First-principles data

When ordered Ta$_{0.5}$Nb$_{0.5}$MoC [P3m1] is calculated with MACE-MPA-0 (machine-learned potential), the atomic volume is 13.0 A^3/atom.
When RbGaGeCl6 [P312] is calculated with GGA-PBEsol, the atomic volume is 29.9 A^3/atom.
When CsCa$_4$As$_3$ [P4/mmm] is calculated with SCAN+rVV10, the atomic volume is 35.4 A^3/atom.
We ran LDA on ReFe2In [Fm-3m] and found that its atomic volume is 13.0 A^3/atom.